FeCo₂Ni₂ (R3m), (11-20) slab, 3.7 Å thick / DFT (PBEsol) / E_surf 2.76 J m⁻²